Calculated properties

(010) CaSr2P4 surface (No. 43), 12.8 Å film | TASK | EA: 1.56 eV
YGa3 (Pm-3m), (111) surface, 9.7 Å film | WC | theoretical VBM–CBM gap: 0.00 eV
Pt2AgGa2 (P4/mbm), (101) surface, 10.5 Å film | GGA-PBEsol | WF: 4.63 eV
Ca2LaTaO6 (C2/m), (010) surface, 11.7 Å film | HSE06 hybrid DFT | theoretical minimum vertical band gap: 4.153 eV